the breaking of the Zr-O bond in a cluster model of ZrO2, Zr(OH)3-OZr(OH)3, on reaction with HF in the aqueous phase (6 further explicit waters, etchant at 1 mol/L, a second alternative to the lowest path found, a path on which the metal first binds the new group) was studied in ωB97M-V/SMD//B3LYP-D4 (remark: this method missed its lab check; the metal has fewer neighbors than in many solids, so may react far more easily than its film; the metal may hold too few waters; ωB97M-V's barriers on metals are below measured ones; forms with a further bridge, which can be much lower, were left out), where its free energy of activation ΔG_act (25 °C, max. rise from reactants or any prior minimum) equals 53.6 kJ/mol.
the aqueous cleavage of the Si-Si bond of Si(OH)3-SiH2BH3⁻ (a cluster model of boron-doped silicon) by water (alternative direct route with no adduct rather than the lowest route found, in neat water with 3 additional explicit waters) was studied in LC-ωPBE-D3(BJ)/SMD//B3LYP-D4 (remark: this method missed its lab check), where its free energy of activation ΔG_act (25 °C, max. rise from reactants or any prior minimum) equals 178.5 kJ/mol.
cleavage of the Si-C bond in Si(OH)3-CF3 by aqueous F⁻, a cluster model for as-deposited and plasma-treated low-k dielectrics (with 3 extra explicit water molecules and 1 M etchant, via an associative route) was studied in ωB97M-V/C-PCM//B3LYP-D4 (remark: this method missed its lab check), where its free energy of activation ΔG_act (25 °C, max. rise from reactants or any prior minimum) equals 61.4 kJ/mol and its log10 of the Eyring rate constant per bond (s⁻¹) at 25 °C and 1 M etchant equals 2.0.
Si–O bond cleavage by H2O in the hafnium silicate cluster SiF3-OHf(OH)3 in aqueous solution (microsolvated by 3 additional waters, in pure water, associative channel, not the lowest located) was studied in r2SCAN-D4/SMD//B3LYP-D4 (remark: this method missed its lab check; the metal has fewer neighbors than in many solids, so may react far more easily than its film; the metal may hold too few waters; forms with a further bridge, which can be much lower, were left out), where its free energy of activation ΔG_act (25 °C, max. rise from reactants or any prior minimum) equals 42.1 kJ/mol.
the breaking of the Hf-O bond in a cluster model of HfO2, Hf(OH)3-OHf(OH)3, on reaction with HF in the aqueous phase (extra explicit H2O: 4, etchant: 1 mol/L, path: alternative to lowest found, mechanism: metal binds incoming group first) was studied in r2SCAN-D4/SMD//B3LYP-D4 (remark: this method missed its lab check; the metal has fewer neighbors than in many solids, so may react far more easily than its film; the metal may hold too few waters; ωB97M-V's barriers on metals are below measured ones; forms with a further bridge, which can be much lower, were left out), where its free energy of activation ΔG_act (25 °C, max. rise from reactants or any prior minimum) equals 54.5 kJ/mol.
the breaking of the Zn-S bond in a cluster model of ZnS, Zn(OH)(H2O)2-SH, on reaction with HBr in the aqueous phase (3 additional H2O treated explicitly, pre-associated etchant at 1 mol dm⁻³, initial addition of the new group to the metal as an alternative to the lowest route found) was studied in r2SCAN-D4/SMD//B3LYP-D4 (remark: this method missed its lab check; the metal has fewer neighbors than in many solids, so may react far more easily than its film; the metal may hold too few waters; ωB97M-V's barriers on metals are below measured ones), where its free energy of activation ΔG_act (25 °C, max. rise from reactants or any prior minimum) equals 64.5 kJ/mol.
the aqueous oxidation of the Ge-Ge bond of Ge(OH)2-Ge on an edge of a ten-atom cage cut from germanium and capped with H, as on a (100) face (a cluster model of germanium) by HO2⁻ (explicit solvation by 3 extra waters, 1 molar etchant, oxidation in more than one elementary step) was studied in ωB97M-V/C-PCM//B3LYP-D4 (remark: this method missed its lab check; ωB97M-V's barriers for Ge and SiGe are far above those from measured etch rates), where its free energy of activation ΔG_act (25 °C, max. rise from reactants or any prior minimum) equals 62.5 kJ/mol and its log10 of the Eyring rate constant per bond (s⁻¹) at 25 °C and 1 M etchant equals 1.9.
Si-Sn bond oxidation in SiGeSn (modeled as a SiH3-SnH3 cluster) by peracetic acid (PAA) in aqueous solution (explicit solvation by 3 extra waters, 1 molar etchant, oxidation in more than one elementary step) was studied in PBE0-D3(BJ)/SMD//B3LYP-D4 (remark: this method missed its lab check), where its free energy of activation ΔG_act (25 °C, max. rise from reactants or any prior minimum) equals 95.1 kJ/mol and its log10 of the Eyring rate constant per bond (s⁻¹) at 25 °C and 1 M etchant equals -3.9.
Within r2SCAN-D4/SMD//B3LYP-D4, the aqueous-phase reaction of H2O with GeH2(GeH3)-GeH3 (Ge cluster model) that breaks the Ge-Ge bond (alternative direct route with no adduct rather than the lowest route found, in neat water with 2 additional explicit waters) (remark: this method missed its lab check; rough, as a constrained structure stands in for a saddle; ωB97M-V's barriers for Ge and SiGe are far above those from measured etch rates) is found to have a free energy of activation ΔG_act (25 °C, max. rise from reactants or any prior minimum) of 175.8 kJ/mol.
Within LC-ωPBE-D3(BJ)/SMD//B3LYP-D4, water-induced Si–N bond scission in aqueous Si(OH)3-N(CH3)SiH3 (a molecular model of SiCN) (microsolvated by 3 additional waters, in pure water, associative channel, not the lowest located) (remark: this method missed its lab check; ωB97M-V's Si-N barriers are far below those from measured etch rates) is found to have a free energy of activation ΔG_act (25 °C, max. rise from reactants or any prior minimum) of 83.5 kJ/mol.
Within r2SCAN-D4/SMD//B3LYP-D4, the aqueous cleavage of the Ga-O bond of Ga(OH)2(H2O)-OGa(OH)2(H2O) (a cluster model of Ga2O3) by acid hydrolysis with H3O⁺ (3 further explicit waters, etchant at 1 mol/L, hydrolysis) (remark: this method missed its lab check; the metal has fewer neighbors than in many solids, so may react far more easily than its film; the metal may hold too few waters; ωB97M-V's barriers on metals are below measured ones; forms with a further bridge, which can be much lower, were left out) is found to have a free energy of activation ΔG_act (25 °C, max. rise from reactants or any prior minimum) of 34.3 kJ/mol and a log10 of the Eyring rate constant per bond (s⁻¹) at 25 °C and 1 M etchant of 6.8.
Within ωB97M-V/C-PCM//B3LYP-D4, rupture of the Si–N linkage of Si(CH3)(NH2)2-NHSiH3 (a molecular model of SiCN) on attack by HF together with HCl in water (extra explicit H2O: 3, etchant: 1 mol/L, preassociated, mechanism: associative) (remark: this method missed its lab check; probably overstates the barrier, as another protonated group would leave first; ωB97M-V's Si-N barriers are far below those from measured etch rates) is found to have a free energy of activation ΔG_act (25 °C, max. rise from reactants or any prior minimum) of 61.6 kJ/mol and a log₁₀(k_TST/s⁻¹) per bond (25 °C, [preassociated etchant] = 1 M) of 2.0.
Within LC-ωPBE-D3(BJ)/SMD//B3LYP-D4, the aqueous oxidation of the Ge-Ge bond of GeH3-GeH3 (a cluster model of germanium) by H2O2 with NH3 (one-step oxidation by 1 molar preassociated etchant with 3 added explicit waters) (remark: this method missed its lab check; ωB97M-V's barriers for Ge and SiGe are far above those from measured etch rates) is found to have a free energy of activation ΔG_act (25 °C, max. rise from reactants or any prior minimum) of 171.8 kJ/mol and a log₁₀(k_TST/s⁻¹) per bond (25 °C, [preassociated etchant] = 1 M) of -17.3.
the breaking of the silicon-silicon bond in Si(SiH3)F2-SiH3 (a molecular model of silicon) by the HF2⁻ ion in water (1 M etchant, no further explicit water, associative path) was studied in PBE0-D3(BJ)/SMD//B3LYP-D4 (remark: this method missed its lab check; with so few waters the barrier may be far off), where its free energy of activation ΔG_act (25 °C, max. rise from reactants or any prior minimum) equals 58.3 kJ/mol and its log10 of the Eyring rate constant per bond (s⁻¹) at 25 °C and 1 M etchant equals 2.6.